Calculated properties

| crystal | symmetry | theory | result |
|---|---|---|---|
| monoclinic Fr2Zn2S3 | C2/m, no. 12 | r²SCAN+rVV10 shifted to the HSE06 gap | optical absorption edge at 1 μm⁻¹ (direct transitions only) 3.06 eV; calculated onset energy in excess of the band gap E_g 0.30 eV; optical absorption edge at 10 μm⁻¹ (direct transitions only) 4.22 eV; α_direct at λ = 589 nm 0.00 per μm; ideal solar cell efficiency for a 0.5 μm thick absorber with direct absorption only 5.0 % |
| monoclinic Mg4Ag2Au3 | C2/m, no. 12 | r2SCAN | elastic stiffness constant C44 21.0 GPa; elastic stiffness constant C55 22.8 GPa; elastic stiffness constant C66 42.0 GPa; elastic stiffness constant C15 30.0 GPa; elastic stiffness constant C25 -24.3 GPa; elastic stiffness constant C35 -1.4 GPa |
| orthorhombic Zr2NiAl5 | Pbam, no. 55 | r2SCAN | plasma frequency 3.58 eV; √⟨v_F²⟩ 5.00 ×10⁵ m/s; bulk resistivity × electron mean free path 20.3 ×10⁻¹⁶ Ω m²; lowest free-carrier plasma energy 3.31 eV; ħω_p (max) 3.98 eV; product of resistivity and electron mean free path along the most favourable axis 16.2 ×10⁻¹⁶ Ω m² |
| orthorhombic Y4SnS2 | Cmcm, no. 63 | r²SCAN+rVV10 | mean ε2 over 800–2500 nm (interband only, no Drude term) 23 |